{"compound": "Cs2TiF6", "space_group": "P-3m1", "method": "HSEsol", "computed band-gap energy [eV]": 6.93}
{"compound": "YVZr2", "space_group": "P3m1, no. 156", "method": "r2SCAN meta-GGA", "computed band-gap energy [eV]": 0.00}
{"compound": "NbWMo2S8", "space_group": "P3m1, no. 156", "system": "biaxial ε_∥ = -1%, (0001) plane", "method": "GFN1-xTB (tight binding)", "computed band-gap energy [eV]": 0.00}
{"compound": "In2Ga2AlAs5", "space_group": "R3m", "method": "r2SCAN+D3(BJ)-ATM", "computed band-gap energy [eV]": 0.42}
{"compound": "vacancy-ordered double perovskite Cs2PdI6", "system": "uniaxial strain ∥ [110]: -2%", "method": "GGA-PBEsol", "computed band-gap energy [eV]": 0.00}
{"compound": "Hf2ZrSiO8", "space_group": "R3m, no. 160", "system": "constrained to the Hf2ZrTiO8 lattice", "method": "GGA-PBE", "computed band-gap energy [eV]": 2.42}
{"compound": "RuPt", "space_group": "P-6m2, no. 187", "system": "biaxial ε_∥ = +3%, (11-20) plane", "method": "r2SCAN+SOC", "computed band-gap energy [eV]": 0.00}
{"compound": "CdHgS2", "space_group": "P3m1", "system": "-0.75% biaxial strain in the (0001) plane", "method": "PBE0@PBE", "computed band-gap energy [eV]": 1.87}
{"compound": "Zn3SSe2", "space_group": "P3m1, no. 156", "system": "uniaxial strain ∥ [1-100]: -0.5%", "method": "DFT-LDA", "computed band-gap energy [eV]": 1.28}
{"compound": "BAlAs2", "space_group": "P-4m2", "method": "GW (G₀W₀@PBE)", "computed band-gap energy [eV]": 1.30}
{"compound": "Ga2Al4PAs5", "space_group": "P3m1", "system": "+3.6% shear strain between [0001] and [1-100]", "method": "HSE06@PBE", "computed band-gap energy [eV]": 1.78}
{"compound": "MoSi2C3", "space_group": "P3m1, no. 156", "method": "WC", "computed band-gap energy [eV]": 0.00}
{"compound": "H2ZrTeO6", "space_group": "R-3", "system": "at 4 GPa", "method": "GLLB-SC", "computed band-gap energy [eV]": 5.34}
{"compound": "Zr2TaCo2Si3", "space_group": "Cmc21", "system": "+1.6% biaxial strain in the (001) plane", "method": "GGA-PBE", "computed band-gap energy [eV]": 0.00}
{"compound": "MgHg2SeTe2", "space_group": "P3m1, no. 156", "system": "shear strain of +0.75% between the [0001] and [11-20] directions", "method": "r2SCAN meta-GGA", "computed band-gap energy [eV]": 0.00}
{"compound": "MoS2", "system": "sheet, +1.5% uniaxial strain along a shortest lattice vector", "method": "HSE06 hybrid DFT", "computed band-gap energy [eV]": 2.23}
{"compound": "MgCd3Zn3O7", "space_group": "Cm, no. 8", "system": "under uniaxial strain of +1.6% in the [001] direction, other dimensions fixed", "method": "revPBE+D3", "computed band-gap energy [eV]": 0.49}
{"compound": "hexagonal CdSe", "system": "biaxial ε_∥ = -0.8%, (0001) plane", "experiment": "unstrained CdSe (P63mc): band gap 1.7 eV (bulk)", "method": "HSE06@PBE", "computed band-gap energy [eV]": 1.44}
{"compound": "PI3", "space_group": "R-3, no. 148", "system": "uniaxial strain ∥ [1-100]: -1%", "method": "r2SCAN+D3(BJ)", "computed band-gap energy [eV]": 2.14}
{"compound": "TiBr2", "system": "2D slab, +1.2% uniaxial strain along the shortest lattice vector", "method": "PBEsol+SOC", "computed band-gap energy [eV]": 0.21}
{"compound": "PbMnSe2", "space_group": "I41/amd, no. 141", "system": "constrained to the CaMnSe2 lattice", "method": "HSE06 hybrid DFT", "computed band-gap energy [eV]": 0.85}
{"compound": "ordered Mg0.75Zn0.25Se", "space_group": "Cmmm, no. 65", "method": "HSE06 hybrid DFT", "computed band-gap energy [eV]": 1.29}
{"compound": "Li3NbS4", "space_group": "P-43m, no. 215", "method": "GGA-PBEsol", "computed band-gap energy [eV]": 2.79}
{"compound": "CSi3O8", "space_group": "P3m1, no. 156", "method": "HSE06@PBE", "computed band-gap energy [eV]": 7.15}
{"compound": "ordered Sn0.75Si0.25O2", "space_group": "P2/m, no. 10", "method": "PBE0@PBE", "computed band-gap energy [eV]": 4.01}
{"compound": "C14 HfFe2", "system": "P = 15 GPa", "method": "r2SCAN meta-GGA", "computed band-gap energy [eV]": 0.00}
{"compound": "NiPtO4", "system": "sheet, +2% biaxial strain in its plane", "method": "PW91", "computed band-gap energy [eV]": 0.59}
{"compound": "TiTaSnS6", "space_group": "P3m1", "system": "at 4 GPa", "method": "MS2", "computed band-gap energy [eV]": 0.00}
{"compound": "HfTaC2", "space_group": "P4/mmm, no. 123", "method": "PBE+SOC", "computed band-gap energy [eV]": 0.00}
{"compound": "GeSi3O8", "space_group": "P-4m2", "system": "at 9 GPa", "method": "WC", "computed band-gap energy [eV]": 5.24}
{"compound": "Mg4NSbCl2", "space_group": "I-4m2, no. 119", "method": "HSE06@PBE", "computed band-gap energy [eV]": 1.33}
{"compound": "HfPtSe4", "space_group": "C2/m", "method": "HSE06 hybrid DFT", "computed band-gap energy [eV]": 0.55}